LAK run on monoclinic Ag4Cd2Si2SeS7 (Pm, no. 6) (remark: doubtful: it includes the strain energy of another functional's geometry) finished: mixing enthalpy with respect to Pmn21 Ag2CdSiS4 and Pmn21 Ag2CdSiSe4 = 3.888 meV per atom